Calculated properties

reaction Ru(EtCp)(dmpd)* → Ru(dmpd)* + (EtCp)* on Ru(0001) precovered with 5.0 H per nm², 1.59 nm² cell, dmpd: 2,4-dimethylpentadienyl | rev-vdW-DF2 (remark: the search may have missed a lower arrangement of the layer; DFT didn't follow the whole path; the saddle is mainly another motion than the bond's breaking) | Ru-C bond length in the transition state (breaking bond) 2.15 Å | absolute value of the transition-state imaginary frequency, frozen slab 51 1/cm | q_Bader(ads) at the TS -0.05 e | E_ZPE(TS) − E_ZPE(IS) -0.13 eV